{"compound": "amorphous In-Ga-Zn-O (In:Ga:Zn = 3:1:2)", "system": "O atom (neighbours Zn at 1.91 Å (which has 4 O), In at 2.03 Å (4 O), In at 2.12 Å (5 O)), defect-free, quenched sample 3, 1 eV broadening, energy scale calibrated to ZnO's measured peak", "method": "LAK with a full core hole on r2SCAN geometries", "remark": "such values missed their lab check; a learned potential made the glass", "onset of the O K-edge absorption (where the cross-section reaches 0.25 Mb) [eV]": 531.42, "centroid of the O K-edge absorption (over 528 to 548 eV) [eV]": 538.32, "peak energy of the O K-edge absorption (1st of 2 peaks) [eV]": 533.3, "peak energy of the O K-edge absorption (2nd of 2 peaks) [eV]": 535.7}
{"compound": "t-phase (P42/nmc) HfO₂ with Y and Sc dopants on 6.25% and 6.25% of the cation sites and compensating vacancies on 3.12% of the O sublattice", "system": "stress-free, one quasi-random Hf28Y2Sc2O62 cell", "method": "LDA", "remark": "not checked against measurements; the tetragonal cell is distorted, and is tetragonal only on average", "calculated band gap (counting any defect levels) [eV]": 4.17}
{"compound": "bare NiSi(010), in the setting Pnma, whose b is the shortest axis", "system": "reacted SiMe2Cl2 (split into C2H6ClSi (on Ni and Si) and Cl (on Si)), coverage 0.89 per nm²", "method": "r2SCAN on r2SCAN+rVV10 geometries", "remark": "the thin slab distorts; the surface is metastable, as it has a lower form; other products may be lower", "work function with the adsorbate [eV]": 4.40}
{"compound": "Ru(0001) (clean surface)", "system": "reaction APTES → C9H22NO3Si* + H* (by C-H scission; APTES = (3-aminopropyl)triethoxysilane), 1.01 nm² cell", "method": "r2SCAN+rVV10", "remark": "not checked against measurements", "reaction energy (from the separated reactants to the adsorbed products, with the surface annealed) [eV]": -3.30}
{"compound": "the reaction CHC(CF3)O* → CC(CF3)O* + H* on Rh(211)", "method": "rev-vdW-DF2", "C-H distance in the transition state (breaking bond) [Å]": 1.49, "magnitude of the transition state's imaginary frequency (rigid slab) [cm-1]": 692, "net Bader charge on the adsorbate in the transition state [e]": -0.80, "zero-point correction to the forward barrier [eV]": -0.15}
{"compound": "amorphous In-Ga-Zn-O (In:Ga:Zn = 1:3:2)", "system": "O atom (bonded to 3 Ga and 1 Zn; 2.67 Å from the defect) at interstitial H (charge +1; as a hydroxyl; nearest metals Ga at 2.5 Å, In at 2.6 Å, Zn at 2.7 Å, Ga at 2.9 Å and Ga at 3.3 Å)", "method": "r2SCAN", "remark": "such values missed their lab check; a learned potential made the glass", "quadrupole coupling C_Q of ¹⁷O [MHz]": -2.36, "field-gradient asymmetry η": 0.63}
{"compound": "amorphous SiO₂ with 4.1 OH/nm²", "system": "reaction O-H* + AlEt3 → O-AlEt2* + C2H6 (AlEt3 = triethylaluminium) at a full inhibitor layer of (dimethylamino)trimethylsilane (bound by SiMe3(NMe2) + H* → SiC3H9* + C2H7N; 2.8 per nm²), 1.45 nm² cell, gas at 10 Pa", "method": "transition-state theory on rev-vdW-DF2//r2SCAN+rVV10", "remark": "not checked against measurements; one patch of a glass that a learned potential made; the slab has a lower form; with estimated vibrations", "log10 of the net rate per site in s⁻¹, ignoring competing reactions (150 °C)": -17.7, "log10 of the net rate per site in s⁻¹, ignoring competing reactions (250 °C)": -15.0, "log10 of the net rate per site in s⁻¹, ignoring competing reactions (350 °C)": -13.1}
{"compound": "elementary step *PO → *O + *P on the Si-terminated (110) surface of Mo₃Si", "method": "harmonic transition-state theory on r2SCAN+rVV10//rev-vdW-DF2", "remark": "the same calculation in rev-vdW-DF2 missed its lab check on barriers; the saddle has no imaginary mode on a rigid slab", "log10 of the forward rate constant in s⁻¹ (200 °C)": 11.2, "log10 of the forward rate constant in s⁻¹ (300 °C)": 11.5, "log10 of the forward rate constant in s⁻¹ (400 °C)": 11.7, "log10 of the backward rate constant in s⁻¹ (300 °C, per site at unit coverages)": 3.9}
{"compound": "Si", "space_group": "Fd-3m", "system": "ordered alloy with Sn on 1 of 8 Si sites, neutral Si7Sn cell of symmetry P-43m, in tension along [111], other stresses relaxed", "method": "r2SCAN", "transverse strain (perpendicular to the load and to [1-10], at 1% tensile strain) [%]": -0.2, "transverse strain (perpendicular to the load and to [1-10], at 2.5% tensile strain) [%]": -0.4, "transverse strain (perpendicular to the load and to [1-10], at 5% tensile strain) [%]": -0.8, "transverse strain (perpendicular to the load and to [1-10], at 7.5% tensile strain) [%]": -1.1, "transverse strain (perpendicular to the load and to [1-10], at 10% tensile strain) [%]": -1.3, "transverse strain (perpendicular to the load and to [1-10], at 12.5% tensile strain) [%]": -1.5}
{"compound": "amorphous InGaZnO₄", "system": "H atom (neighbours Zn at 1.71 Å (which has 4 O), Ga at 1.80 Å (4 O); nearest O at 2.43 and 2.44 Å) at interstitial H (charge -1; as H on metal; nearest metals Zn at 1.7 Å, Ga at 1.8 Å, Zn at 2.7 Å, Ga at 2.9 Å and Zn at 3.0 Å)", "method": "r2SCAN", "remark": "such values missed their lab check, which had only other elements; a learned potential made the glass; usually not the lowest form at this charge; the sign means little, as η is near 1", "quadrupole coupling C_Q of ²H [MHz]": 0.037, "field-gradient asymmetry η": 0.90}
{"compound": "adsorbed Co(C₂H₄) on Co(0001)", "method": "optB88-vdW//rev-vdW-DF2", "remark": "the same calculation in rev-vdW-DF2 missed its lab check", "formation energy (against Co(s), CH4(g) and H2(g)) [eV]": 2.08}
{"compound": "electron-induced heterolytic cleavage of gas-phase LaS into the La cation and the S anion", "method": "ωB97M-V//ωB97X-D3(BJ)", "remark": "not checked against measurements; unsure, as CCSD(T) disagrees; an atom's spin-orbit lowering may be too small", "thermochemical threshold energy at 0 K [eV]": 8.98}
{"compound": "polar orthorhombic (Pca21) ZrO2 with Y on 6.25% of the cation sites and compensating vacancies on 1.56% of the O sites", "system": "(111) film at -3% biaxial strain, one quasi-random Zr30Y2O63 cell, lowest unconstrained path found for polarization reversal in 32 formula units", "method": "r2SCAN+rVV10", "volume per cation site (at the transition state) [Å³]": 33.39, "calculated band gap (at the transition state) [eV]": 4.10}
{"compound": "elementary step CH₃C(C)C* + * → CH₂C(C)C* + H* on Ni(111)", "method": "RPBE//rev-vdW-DF2", "activation barrier from the adsorbed reactant [eV]": 1.55}
{"compound": "fluorine-terminated m-HfO₂(1̄11) with a F surface density of 18.3 nm⁻²", "system": "reaction HfCl* + 3 F* → Hf vacancy + HfF3Cl(g) at a top Hf atom (originally bonded to already come out onto the surface, 6.3 Å from its site, and has 6 F), in a rebuilt form of the surface, 1.31 nm² cell", "method": "RPBE//r2SCAN+rVV10", "remark": "not checked against measurements; the surface has many rebuilt forms, and lower ones may exist; the surface is metastable, as it has a lower form", "desorption energy of the etch product [eV]": 0.94}
{"compound": "gaseous AlH2(NHMe)", "system": "name: dihydrido(methylamido)aluminium", "method": "PBE0-D3(BJ)//ωB97X-D3(BJ)", "vertical ionization energy [eV]": 9.03}
{"compound": "Al₀.₈₃Sc₀.₁₇N in the rock-salt (B1) structure with O replacing 6.25% of the anions and 2.08% of the cation sites left vacant for charge compensation", "system": "stress-free, one quasi-random Al39Sc8N45O3 cell", "method": "r2SCAN", "remark": "the same calculation in r2SCAN+rVV10 missed its lab check", "energy relative to the wurtzite phase [meV per formula unit]": 229.5}
{"compound": "In at the Mo Σ3 (112) symmetric tilt GB with [11̄0] tilt axis (bcc)", "system": "one solute atom per 0.73 nm²", "method": "r2SCAN", "remark": "not checked against measurements", "free-surface segregation energy from a substitutional site in bulk Mo (negative if bound) (solute at its most stable site on either fracture surface) [eV]": -2.29}
{"compound": "gaseous ZnMe(iPr)", "system": "name: isopropyl(methyl)zinc", "method": "B2GP-PLYP-D3(BJ)//ωB97X-D3(BJ)", "vertical ionization energy [eV]": 8.58}
{"compound": "TaAl₃", "space_group": "I4/mmm, #139", "system": "(101) surface, outer planes as cut: Ta/Al/Al/Al at depths of 0.0/0.9/1.8/2.6 Å, axes: 3.8 × 3.8 × 8.6 Å", "method": "r2SCAN+rVV10//rev-vdW-DF2", "remark": "not checked against measurements", "work function [eV]": 3.47, "lab value": "TaAl3 (phase not stated): work function = 3 eV (1500 K, approximate)"}
{"compound": "heavily indium-doped ZnO (P63mc, 6.25% of the zinc replaced, 2.6×10²¹ dopant atoms/cm³)", "system": "periodic array of neutral dopants, at the undoped r2SCAN lattice, no spin-orbit coupling", "method": "r2SCAN", "remark": "not checked against measurements", "dopant scattering potential for electrons (rms matrix element times cell volume, between states 0.60 Å⁻¹ apart and 1.05 eV from the band edge) [eV Å³]": 85}
{"compound": "atomic O adsorbed on β-Si3N4(0001) with 6.0 Si-H and 6.0 NH per nm²", "system": "coverage 0.67 per nm², reacted: OH (with H from the surface, on Si)", "method": "RPBE-D3//r2SCAN+rVV10", "remark": "not checked against measurements; other products may be lower", "reactive adsorption energy from the gas (negative if exothermic) [eV]": -6.27}
{"compound": "Cl_Ni at the NiAl(110)//Ru(0001) CSL interface", "system": "one solute atom per 0.93 nm², matched at 8:15 surface cells, rotated by 30°, Ru strained by -0.2% and -2.2%", "method": "r2SCAN", "remark": "this method missed its lab check; an idealized interface, with no sites tried inside the Ru; the conductor would break within itself first", "Rice-Wang change in the work of separation per solute atom (negative if embrittling) (solute on the NiAl fracture surface) [eV]": -3.15, "change in the work of separation per area (solute on the NiAl fracture surface) [J/m²]": -0.54}
{"compound": "α-Al2O3", "space_group": "R-3c", "system": "C on O's site next to a vacancy of O, charge +1, spin 1/2, about C1 symmetry, nucleus: Al with 4 O at 1.77 to 2.03 Å and 1 C at 1.87 Å, 1.87 Å from the atom with the most spin", "method": "DD-PBE0 on HSE06 geometries", "remark": "the isotropic part lacks core polarization", "isotropic ²⁷Al hyperfine coupling a [MHz]": -31.8, "axial ²⁷Al hyperfine coupling b (A∥ = a + 2b) [MHz]": 2.91}